CIn4Cl6O in R3m; rVV10; me* 0.86 m_0
rhombohedral Zn7Se5Te2 in R3m, No. 160; PBEsol; hole effective mass (harmonic mean over directions) 0.278 m_0; isotropic shear modulus μ (Hill approximation) 27.09 GPa; Hill Young's modulus EH 70.58 GPa; elastic stiffness constant C11 101.9 GPa; elastic stiffness constant C12 40.82 GPa